First-principles data

TiIn$_7$ (space group Fm$\bar{3}$m) was studied in optB88-vdW, where its E$_f$ equals 0.08 eV/atom.